Simulation summary

According to PBEsol, CsSnClIBr in Pmmm (2 + 2 superlattice) has an average distance between Br and its 2 nearest neighbours of 3.051 angstrom.